DFT results

compound  space group  system  method  avg. NN distance rNN [Å]  separation of the film's two opposite outermost atomic planes [Å]  minimum interatomic distance [Å]
Hf4SbAs2P  No. 187  (11-20) surface plane, 9.4 Å slab  r2SCAN meta-GGA  2.614  8.393  2.520